| crystal | system | method | remark | result |
|---|---|---|---|---|
| gas-phase reaction Sr(C5Me5)2 + H2O → Sr(C5Me5)(OH) + C5Me5H | - | ωB97M(2)//PBE0-D3(BJ) | not checked against measurements | reaction enthalpy change, ΔH_rxn (298 K) 42.4 kJ mol⁻¹ |
| the gas-phase ligand exchange MoF6 + BCl3 → MoClF5 + BCl2F | - | CCSD(T)//ωB97X-D3(BJ) | not checked against measurements | enthalpy change from reactants to products at 298 K -34.5 kJ mol⁻¹ |
| gas-phase reaction Ru(iPr-amd)2(CO)2 + H2 → RuH(iPr-amd)(CO)2 + HiPr-amd | iPr-amd: N,N'-diisopropylacetamidinato | r2SCAN-D4//PBE0-D3(BJ) | not checked against measurements | reaction enthalpy change, ΔH_rxn (298 K) 70.1 kJ mol⁻¹ |
| the gas-phase reaction BEt3 + H2O → BEt2(OH) + C2H6 | - | PBE0-D3(BJ) | - | reaction enthalpy change, ΔH_rxn (298 K) -130.4 kJ mol⁻¹; entropy of reaction at 298 K and 1 bar 8 J/(mol K) |
| gas-phase reaction HCHO → CO + H2 | - | optB88-vdW//PBE0-D3(BJ) | not checked against measurements | molar enthalpy of reaction at 298 K 12.4 kJ mol⁻¹ |
| gas-phase insertion reaction of SiH2 with SiF4 giving SiH2FSiF3 | - | ωB97M-V//ωB97X-D3(BJ) | - | enthalpy change from reactants to products at 298 K -178.0 kJ mol⁻¹; ΔG_rxn (100 °C, 1 bar) -130.0 kJ mol⁻¹; ΔG_rxn (200 °C, 1 bar) -116.6 kJ mol⁻¹; ΔG_rxn (300 °C, 1 bar) -103.2 kJ mol⁻¹; ΔG_rxn (400 °C, 1 bar) -89.9 kJ mol⁻¹ |
| gas-phase ligand-exchange reaction MoOCl4 + AlH(CH3)2 → MoH(O)Cl3 + Al(CH3)2Cl | - | r2SCAN-D4//ωB97X-D3(BJ) | not checked against measurements | enthalpy change from reactants to products at 298 K -107.9 kJ mol⁻¹ |
| gas-phase reaction Ge(OiPr)4 + H2O → Ge(OH)(OiPr)3 + iPrOH | - | PBE0-D3(BJ) | not checked against measurements | reaction enthalpy change, ΔH_rxn (298 K) 6.3 kJ mol⁻¹; entropy of reaction at 298 K and 1 bar 51 J/(mol K) |
| gas-phase reaction Hf(CH3O)(MeCp)2(CH3) + HOSiH2OSiH2OH → Hf(OSiH2OSiH2OH)(MeCp)2(CH3) + CH3OH | second reactant: a molecular model of a pair of neighbouring silanols; surface modeled: silica | r2SCAN-D4//ωB97X-D3(BJ) | not checked against measurements | enthalpy change from reactants to products at 298 K -35.6 kJ mol⁻¹ |
| the gas-phase reaction ZnCl(NiPr2) → ZnCl(NHiPr) + propene | - | PBE0-D3(BJ) | not checked against measurements | reaction enthalpy change, ΔH_rxn (298 K) 85.3 kJ mol⁻¹; entropy of reaction at 298 K and 1 bar 183 J/(mol K) |
| gas-phase reaction SbH2(iPr) → SbH + C3H8 | - | CCSD(T)//PBE0-D3(BJ) | not checked against measurements | reaction enthalpy change, ΔH_rxn (298 K) 63.3 kJ mol⁻¹ |
| gas-phase reaction CHCCHCHCHO → CHCHCCH + HCO | - | ωB97M(2)//PBE0-D3(BJ) | not checked against measurements | molar enthalpy of reaction at 298 K 417.6 kJ mol⁻¹ |
| gas-phase proton-transfer reaction RhCl(CO)2 + H2O2 → Rh(OOH)(CO)2 + HCl | - | ωB97M-V//ωB97X-D3(BJ) | this method missed its lab check on transition metals' reaction enthalpies | enthalpy change from reactants to products at 298 K 17.2 kJ mol⁻¹; ΔG_rxn (100 °C, 1 bar) 27.5 kJ mol⁻¹; ΔG_rxn (200 °C, 1 bar) 29.9 kJ mol⁻¹; ΔG_rxn (300 °C, 1 bar) 32.3 kJ mol⁻¹; ΔG_rxn (400 °C, 1 bar) 34.4 kJ mol⁻¹ |
| gas-phase ligand-exchange reaction SiCl4 + SiH2I2 → SiCl3I + SiH2ClI | - | PBE0-D3(BJ)//ωB97X-D3(BJ) | not checked against measurements | enthalpy change from reactants to products at 298 K 6.5 kJ mol⁻¹ |
| gas-phase reaction Al(CH3CH(CH3)O)(N(CH3)2)2 → AlH(N(CH3)2)2 + CH3C(CH3)O | - | ωB97M-V//PBE0-D3(BJ) | not checked against measurements | molar enthalpy of reaction at 298 K 173.0 kJ mol⁻¹ |
| gas-phase reaction SbH2(nPr) → SbH + C3H8 | - | ωB97M(2)//PBE0-D3(BJ) | not checked against measurements | reaction enthalpy change, ΔH_rxn (298 K) 68.8 kJ mol⁻¹ |
| gas-phase reaction Hf(CH3)2Cp2 + cyclo[NHSiH2NHSiH2] → Hf(NHSiH2NHSiH2(cyclo[CHCHCHCHCH]))(CH3)2Cp | second reactant: a molecular model of a silazane ring of two Si; surface modeled: silicon nitride | PW6B95-D3(BJ)//ωB97X-D3(BJ) | not checked against measurements; the new group bends back onto the metal, which a surface may not allow; a structure keeps a stray imaginary mode | enthalpy change from reactants to products at 298 K 20.6 kJ mol⁻¹ |
| gas-phase reaction IrCl3 + H2 → IrHCl2 + HCl | - | PBE0-D3(BJ) | not checked against measurements | reaction enthalpy change, ΔH_rxn (298 K) -26.4 kJ mol⁻¹; entropy of reaction at 298 K and 1 bar 22 J/(mol K) |
| the gas-phase reaction GeMe3(NMe2) → GeHMe3 + MeN=CH2 | - | r2SCAN-D4//PBE0-D3(BJ) | not checked against measurements | reaction enthalpy change, ΔH_rxn (298 K) 105.0 kJ mol⁻¹ |
| gas-phase reaction MoO(OiPr)4 → MoO(OH)(OiPr)3 + propene | - | r2SCAN-D4//PBE0-D3(BJ) | not checked against measurements | reaction enthalpy change, ΔH_rxn (298 K) 78.3 kJ mol⁻¹ |
| gas-phase reaction AlH2(EtCp) → AlH2(cyclo[C(CH2)CHCHCHCH]) + CH3 | - | CCSD(T)//PBE0-D3(BJ) | not checked against measurements | molar enthalpy of reaction at 298 K 318.8 kJ mol⁻¹ |
| the gas-phase reaction WOCl4 + NH3 → WOCl3(NH2) + HCl | - | r2SCAN-D4//PBE0-D3(BJ) | not checked against measurements | reaction enthalpy change, ΔH_rxn (298 K) 29.0 kJ mol⁻¹ |
| the gas-phase reaction AlH2(EtCp) → AlH + cyclo[C(CH2CH3)CHCH2CHCH] | - | ωB97M(2)//PBE0-D3(BJ) | the same calculation in ωB97M-V missed its lab check | molar enthalpy of reaction at 298 K 198.9 kJ mol⁻¹ |
| gas-phase reaction Sc(Me-amd)Cp2 → ScCp2 + Me-amd | Me-amd: N,N'-dimethylacetamidinate | rev-vdW-DF2//PBE0-D3(BJ) | not checked against measurements | molar enthalpy of reaction at 298 K 424.3 kJ mol⁻¹ |
| gas-phase reaction La(NEt2)3 → LaH(NEt2)2 + EtN=CHMe | - | ωB97M(2)//PBE0-D3(BJ) | not checked against measurements | reaction enthalpy change, ΔH_rxn (298 K) 177.9 kJ mol⁻¹ |
| gas-phase reaction Al(CH3CH(CH3)O)Cl2 → Al(CH3CH(CH3)O)Cl + Cl | - | ωB97M-V//PBE0-D3(BJ) | not checked against measurements | molar enthalpy of reaction at 298 K 498.4 kJ mol⁻¹ |
| the gas-phase abstraction MoO2Cl2 + CH3 → MoO2Cl + CH3Cl | - | PBE0-D3(BJ)//ωB97X-D3(BJ) | the same calculation in ωB97M-V missed its lab check on transition metals' reaction enthalpies | enthalpy change from reactants to products at 298 K 61.0 kJ mol⁻¹ |
| silyl-transfer reaction RhCl3 + SiH4 → Rh(SiH3)Cl2 + HCl in the gas phase | - | r2SCAN-D4//ωB97X-D3(BJ) | not checked against measurements; a ground state's spin is unsure | enthalpy change from reactants to products at 298 K -88.6 kJ mol⁻¹ |
| the gas-phase reaction cyclo[CH2CHCHCH2CHCHCHCH] → cyclo[CH2CHCHCHCHCHCHCH] + H | - | CCSD(T)//PBE0-D3(BJ) | - | molar enthalpy of reaction at 298 K 315.4 kJ mol⁻¹ |
| gas-phase reaction SbH2(OMe) → SbH3 + HCHO | - | PBE0-D3(BJ) | not checked against measurements | reaction enthalpy change, ΔH_rxn (298 K) 93.1 kJ mol⁻¹; entropy of reaction at 298 K and 1 bar 143 J/(mol K) |
| gas-phase protolysis Ni(CH2CHCH2)Cp + CH3OH → Ni(CH2CHCH2)(CH3O) + CpH | - | r2SCAN-D4//ωB97X-D3(BJ) | the same calculation in ωB97M-V missed its lab check on transition metals' reaction enthalpies | enthalpy change from reactants to products at 298 K 133.2 kJ mol⁻¹ |
| gas-phase reaction Si(CH3)2(N(CH3)2)2 + SiF(OSiH3)3 → SiF(CH3)2(N(CH3)2) + Si(OSiH3)3(N(CH3)2) | second reactant: a molecular model of a fluoride; surface modeled: silica | PBE0-D3(BJ)//ωB97X-D3(BJ) | not checked against measurements | enthalpy change from reactants to products at 298 K -16.0 kJ mol⁻¹ |